Simulation summary

* zinc niobium telluride (ZnNb2Te4) (space group Cm): the learned potential PET-MAD, at its own relaxed structure and not DFT's MLIP-relaxed volume 26.37 Å3/atom, formation energy from a machine learning potential at its own optimized geometries -0.485 eV atom⁻¹, ΔE_MLIP vs. competing phases (all phases MLIP-relaxed) 85 meV per atom
* MoPO4 (space group Imma): r2SCAN+U shear modulus 53 GPa, elastic modulus (E) 136 GPa
* La2CuIn (space group Fm-3m): GGA-PBEsol net spin moment 0.0 μ_B/atom
* lanthanum cobalt tin oxide (La2CoSnO6) (space group P2_1/c): r2SCAN+U+rVV10 volume per atom 13 Å3/atom
* manganese osmium zinc carbide (Mn4Os2Zn2C) (space group P4/mmm), (113) slab: r²SCAN γ_surf 2.1 J/m²
* manganese tungsten oxide (Mn2WO7) (space group Immm): r2SCAN+U+rVV10 net spin moment 0.0 μ_B/atom
* RhMo2Te4 (space group P1): r2SCAN+rVV10 mass density 7.61 g/cm³, energy relative to competing phases 33 meV per atom, cohesive energy 4.30 eV atom⁻¹, DOS(E_F) 0.23 per eV per atom
* cadmium tin antimonide (CdSnSb2) (space group Pmma): r2SCAN+rVV10 B_0 43 GPa
* iron aluminum rhodium oxide (FeAlRh2O6) (space group Pmma): r2SCAN+U heat of formation -1.8 eV atom⁻¹
* Tb2Mo2Fe15 intermetallic (space group R-3m): r²SCAN B_0 138 GPa
* manganese cobalt phosphide (Mn3CoP3) (space group C2/m): r2SCAN+rVV10 volume per atom 13 Å3/atom
* FeZrO4 (space group Pc): r2SCAN+U volume per atom 11 Å3/atom